We ran r2SCAN + Landauer transport on Al at the Σ13(510)[001] symmetric tilt GB in bcc Mo (dopant on Mo site, 1.32 dopant atoms/nm²) (remark: this method missed its lab check on pure metals' clean boundaries; may not be converged) and found that its specific resistance added to the clean boundary's is 0.098 fΩ m², its specific resistance is 0.686 fΩ m², its mean electron reflection probability is 45.8 % and its Landauer conductance per area is 0.6679 ×10¹⁵ S/m².